{"compound": "CdTlKBr₆", "space_group": "P312, #149", "method": "r²SCAN with spin–orbit coupling", "r2SCAN-calculated gap including spin-orbit effects [eV]": 1.84}
{"compound": "Ca3YIn12", "space_group": "P4/mmm", "method": "r²SCAN", "yttrium electric field gradient (V_zz) [×10²¹ V/m²]": -1.46, "asymmetry parameter η of the Y EFG tensor": 0.00}